DFT results

DyTl [P4/mmm] was studied in DFT (PBE), where its heat of formation equals -0.3 eV per atom.
Within DFT (r2SCAN), Na₂Pd₃Pb₄ [R3̄m] is found to have a heat of formation of -0.3 eV per atom.